## ordered CoGe₀.₅Si₀.₅ (P2₁)
PET-MAD-S 1.6+D3(BJ) (machine-learned potential) results
lowest optical-branch frequency at the BZ center (negative for an imaginary mode): 123.3 cm^-1

## cubic BaSi2 (P4132)
PET-OMat-S (machine-learned potential) results
lowest optical-branch frequency at the BZ center (negative for an imaginary mode): 53.26 cm^-1

## CaMnPb (P4/nmm)
LDA results
remark: not the ground state
lowest optical-branch frequency at the BZ center (negative for an imaginary mode): 53.75 cm^-1

## ordered Cd₀.₅Zn₀.₅Te (P3m1)
r2SCAN results
lowest optical-branch frequency at the BZ center (negative for an imaginary mode): 35.17 cm^-1

## calcium aluminum silicide CaAl₂Si₂ (P3̄m1), (0001) plane strained biaxially by +2%
SevenNet-0 (machine-learned potential) results
lowest optical-branch frequency at the BZ center (negative for an imaginary mode): 82.19 cm^-1

## ordered AlTe₀.₂₅Se₀.₂₅S₀.₅ (P3m1), (0001) plane strained biaxially by +0.5%
PBE+D3(BJ) results
lowest optical-branch frequency at the BZ center (negative for an imaginary mode): 25.13 cm^-1

## barium gallium tin hydride BaGaSnH (P3m1)
PBE results
lowest optical-branch frequency at the BZ center (negative for an imaginary mode): 86.39 cm^-1

## indium gallium aluminum nitride InGaAlN₃ (P3m1)
PBE results
lowest optical-branch frequency at the BZ center (negative for an imaginary mode): 114.8 cm^-1
orientationally averaged electronic relative permittivity εr,∞: 7.963
mean long-wavelength refractive index: 2.822

## indium gold antimonide InAuSb₂ (P3m1)
PBE results
lowest optical-branch frequency at the BZ center (negative for an imaginary mode): 26.88 cm^-1

## GaAlNP (P3m1)
PET-OMAD-S (machine-learned potential) results
lowest optical-branch frequency at the BZ center (negative for an imaginary mode): 109.8 cm^-1

## indium monoselenide, atomically thin sheet
PBEsol results
lowest optical-branch frequency at the BZ center (negative for an imaginary mode): 36.40 cm^-1

## MoSTe (F4̄3m)
PBE results
lowest optical-branch frequency at the BZ center (negative for an imaginary mode): 78.65 cm^-1

## BVC2 (R3m)
MACE-MPA-0 (machine-learned potential) results
lowest optical-branch frequency at the BZ center (negative for an imaginary mode): 97.70 cm^-1

## hcp metallic lithium, +1.8% shear deformation between [112̄0] and [11̄00]
PET-OMat-S (machine-learned potential) results
lowest optical-branch frequency at the BZ center (negative for an imaginary mode): 105.0 cm^-1

## NbWCO (P3m1)
PBE results
lowest optical-branch frequency at the BZ center (negative for an imaginary mode): 86.50 cm^-1

## spinel magnesium orthosilicate
PBE results
lowest optical-branch frequency at the BZ center (negative for an imaginary mode): 191.9 cm^-1

## thallium gallium antimonide TlGaSb₂ (P4̄m2)
PBEsol results
lowest optical-branch frequency at the BZ center (negative for an imaginary mode): 28.78 cm^-1

## cupric iodide, atomically thin sheet
r2SCAN results
lowest optical-branch frequency at the BZ center (negative for an imaginary mode): 56.99 cm^-1

## HfSiN₂ (P4/mmm)
PET-OMat-S (machine-learned potential) results
lowest optical-branch frequency at the BZ center (negative for an imaginary mode): -392.1 cm^-1

## Rh-Cu compound RhCu₃ (Cmmm)
PET-OMat-S (machine-learned potential) results
lowest optical-branch frequency at the BZ center (negative for an imaginary mode): 83.23 cm^-1

## tantalum vanadium oxide TaVO₅ (Pmn2₁), (010) plane strained biaxially by +1.6%
PBE results
lowest optical-branch frequency at the BZ center (negative for an imaginary mode): 21.57 cm^-1

## ZrSi5N8 (I-4)
PET-MAD-S 1.6 (machine-learned potential) results
lowest optical-branch frequency at the BZ center (negative for an imaginary mode): 91.12 cm^-1

## cubic lead zirconium oxide
PBE results
lowest optical-branch frequency at the BZ center (negative for an imaginary mode): -123.5 cm^-1

## LaAgO2 (R-3m)
PBE+D3(BJ) results
lowest optical-branch frequency at the BZ center (negative for an imaginary mode): 79.54 cm^-1

## ordered Zn₀.₅Hg₀.₅I₂ (P4̄m2), (001) plane strained biaxially by +1.2%
PET-OMat-S+D3(BJ) (machine-learned potential) results
lowest optical-branch frequency at the BZ center (negative for an imaginary mode): 13.12 cm^-1

## ordered SnS₀.₂₅Se₀.₃₇₅Te₀.₃₇₅ (Pmm2)
SevenNet-l3i5 (machine-learned potential) results
lowest optical-branch frequency at the BZ center (negative for an imaginary mode): -84.97 cm^-1

## magnesium zinc cadmium selenide Mg₃Zn₂CdSe₆ (P31m)
MACE-MPA-0 (machine-learned potential) results
lowest optical-branch frequency at the BZ center (negative for an imaginary mode): 49.50 cm^-1

## InGaAs2 (P-4m2), on the lattice of InGaP2
r2SCAN results
lowest optical-branch frequency at the BZ center (negative for an imaginary mode): 42.49 cm^-1

## GaN, sheet
PBE results
lowest optical-branch frequency at the BZ center (negative for an imaginary mode): 284.8 cm^-1

## vanadium cobalt silicide VCoSi₄ (R3̄m)
SevenNet-l3i5 (machine-learned potential) results
lowest optical-branch frequency at the BZ center (negative for an imaginary mode): 190.7 cm^-1

## ordered HgS₀.₅Te₀.₅ (P3m1)
PBEsol results
lowest optical-branch frequency at the BZ center (negative for an imaginary mode): 16.09 cm^-1

## Heusler YAu2In (Fm-3m)
AM05 results
lowest optical-branch frequency at the BZ center (negative for an imaginary mode): 68.92 cm^-1